DFT results

r²SCAN ΔSCF on r²SCAN+rVV10 geometries run on OH-terminated α-cristobalite SiO2(101) bearing 4.9 single Si–OH groups per square nanometer, O atom (in C4H12NO3Si; bonded to O and Si) of the adsorbed product of the step O-SiH2(NHtBu)* + O3 → O-SiH(NHtBu)(OOOH)* (earlier: SiH2(NHtBu)2 binds at O-H and loses NHtBu as tBuNH2), adsorbate coverage of 0.61 per nm² (remark: its lab check passed, but had no case like this; the product may have lower forms; less sure, as electrons probably drifted into a level that the hole pulls down) finished: core-level O 1s binding energy (from the vacuum level of the adsorbate-free surface, calibrated to one measured line) = 538.78 eV, core-level O 1s binding-energy shift (relative to the substrate's own line) = 0.81 eV, final-state (screening) part of the O 1s shift (relative to the substrate's own line) = -0.44 eV